rev-vdW-DF2 predicts that PbGe3Se4 in Pm has a hole effective mass mh* harmonically averaged over directions of 0.426 m0.
PBEsol predicts that the Nb-Mo-Ru-Co compound NbMoRuCo in Pmmm (+0.5% biaxial strain parallel to (100)) has a theoretical band gap of 0.00 eV.
PBE+D3(BJ) predicts that Br2 Cu1 O2 Sr2 in I4/mmm (uniaxially strained by +1.5% along [001]) has a N(E) within ~0.2 eV of EF of 0.126 states/eV per atom and an E_strained − E_unstrained of 0.054 meV/atom.
r2SCAN predicts that the Fe-Co-Ni compound Fe₆Co₅Ni in Cmmm (-1% biaxial strain parallel to (001)) has a longest Co–X distance (X = first-shell neighbor) of 2.460 Å and an εzz (z normal to the (001) plane) of 1.222 %.
PBEsol predicts that Ba1 O6 Sr1 Ti1 Zr1 in F-43m (remark: without LO-TO splitting) has a maximum zone-center phonon frequency (no LO-TO splitting) of 806 cm⁻¹.
PBE gives V₃Ga₂N (vanadium gallium nitride) in P4₁32 a N(E) within ~0.4 eV of EF of 0.626 states/eV per atom.
PBE predicts that La3 N3 O4 Sn2 in Immm has a CBM effective mass of 0.50 m0.
LDA predicts that Te in Pm-3m (+2% biaxial strain parallel to (001)) has a density of 6.645 g/cc, a mean distance to the closest neighbouring atom of 3.109 Å, a minimum distance from Te to its nearest neighbors of 3.109 Å, a longest Te–X distance (X = first-shell neighbor) of 3.203 Å and an εzz (z normal to the (001) plane) of -1.000 %. As measured, unstrained Te (hexagonal-rhombohedral, metallic, P3121) has a density of 6.24 g/cm³.
r2SCAN predicts that FeHfF₇ (iron hafnium fluoride) in P2₁/m has a net spin moment of 0.00 μB/atom.
PBEsol gives the Ta-Nb-Ni-Al compound TaNbNi₂Al₄ in Cm a N(E) within ~0.2 eV of EF of 0.755 states/eV per atom.
PBEsol predicts that PbFeO₂ (lead iron oxide) in P4/mmm (remark: doubtful: it includes the strain energy of another functional's geometry) has a ΔEf of -1.02 eV/atom.
HSE06 predicts that La₂NiZnO₆ (lanthanum nickel zinc oxide) in R-3 (uniaxially strained by +1.5% along [0001]) has a theoretical smallest direct gap of 2.596 eV.